Simulation summary

HSEsol predicts that Cs2RbCoO6 [Fm-3m] has a net magnetization of 0.60 μ_B/atom.
PBEsol+SOC predicts that GdCdAsO [P4/nmm] has a net magnetization of 1.74 μ_B/atom.
PBEsol gives Ti2Cu3 [Cmcm] ([001], [100] shear strain component = +4.5%) a net magnetization of 0.19 μ_B/atom.
HSEsol gives LaNiO2 [P4/mmm] (at 15 GPa) a net magnetization of 0.24 μ_B/atom.